Calculated properties

| Formula | Symmetry | Method | Mixing enthalpy with respect to P21/c SnSe<sub>2</sub>O<sub>6</sub> and P21/c PbSe<sub>2</sub>O<sub>6</sub> [meV per atom] |
|---|---|---|---|
| SnPbSe4O12 | P-1 | WC | -2.055 |